Calculated properties

Ga4Al3N7 (space group R3m) was studied in HISS, where its average volume per atom equals 11 Å³ per atom.
Ga2SeTe2 (space group Cc) ((010)-plane biaxial strain: -1.5%) was studied in r2SCAN, where its average volume per atom equals 30 Å³ per atom.
Within AM05, RbBaSbCl6 (space group P312) (remark: doubtful) is found to have a harmonic mean of the directional hole effective masses of 4.011 m₀.
PtZnSi (space group F-43m) was studied in HSE06 (remark: doubtful: it includes the strain energy of another functional's geometry), where its ΔEf equals -0.5 eV atom⁻¹.
PbMnF6 (space group R-3m) was studied in PBEsol, where its conduction-band effective mass equals 0.81 m₀.
Within r2SCAN, B2CSe (space group I-42d) is found to have a conduction-band effective mass of 0.34 m₀.
Within LDA, L10 NiFe ((110)-plane biaxial strain: +1.5%) (remark: doubtful) is found to have an average band velocity magnitude at EF of 3.594 10⁵ m/s.
Within EAM (force field), NiAu4Ag (space group P4/mmm) is found to have an average volume per atom of 16 Å³ per atom.